With r2SCAN, we obtain for Pb8Cr7SiO32 (P1) a formation enthalpy of -1.75 eV atom⁻¹. Calculations on Sc8Co2Ru (C2/m) with r²SCAN+rVV10 yield a formation enthalpy of -0.20 eV atom⁻¹.